First-principles data

Hydrogen in an interstitial position adjacent to boron on the silicon site (H_i–B_Si) in 4H-SiC (No. 186) (4H polytype, charge -1, spin 1/2, on the hexagonal site of Si, about C3v symmetry, nucleus: H with 1 C at 1.09 Å, part of the defect, 1.71 Å from the atom with the most spin) was studied in DD-PBE0 on HSE06 geometries, where its ¹H isotropic hyperfine coupling constant equals -11.4 MHz, its ¹H anisotropic hyperfine constant b (A∥ = a + 2b) equals 10.1 MHz and its local spin population from Voronoi analysis equals 0.031 electrons.

F on O's site next to interstitial H in alpha-quartz SiO2 (P3221) (charge +1, spin 1/2, about C1 symmetry, nucleus: H with 1 Si at 1.98 Å and 2 O at 2.25 to 2.27 Å, part of the defect and with the most spin) was studied in PBEsol on HSE06 geometries (remark: this charge is never the stable one), where its ¹H isotropic hyperfine coupling constant equals 1223 MHz, its ¹H anisotropic hyperfine constant b (A∥ = a + 2b) equals 6.99 MHz and its local spin population from Voronoi analysis equals 0.704 electrons.

Within PBEsol on HSE06 geometries, hydrogen in an interstitial position adjacent to hydrogen in an interstitial position (H_i–H_i) in alpha-Al2O3 (No. 167) (charge +1, spin 1/2, about C1 symmetry, nucleus: H with 1 O at 1.06 Å and 1 H at 1.14 Å, part of the defect, 1.14 Å from the atom with the most spin) (remark: this charge is never the stable one) is found to have a ¹H isotropic hyperfine coupling constant of 78.3 MHz, a ¹H anisotropic hyperfine constant b (A∥ = a + 2b) of 41.5 MHz and a local spin population from Voronoi analysis of 0.090 electrons.